Simulation summary

Q: What does r2SCAN give for Ca$_2$Rh$_5$B$_4$ (021) (Fmmm)?
A: The surface energy per unit area is 1.87 J/m².

Q: What does r²SCAN+rVV10 give for BaSn$_3$S$_4$ (Pm)?
A: The calculated E$_g$ is 1.01 eV.

Task: estimate the r2SCAN result for MnRu$_2$Al$_3$ (103) (P4/mmm).
Answer: work function Φ 4.68 eV

Q: What does r2SCAN give for the (001) surface of Mn3Fe3Ga2 (P-4m2)?
A: The surface energy per unit area is 1.77 J/m².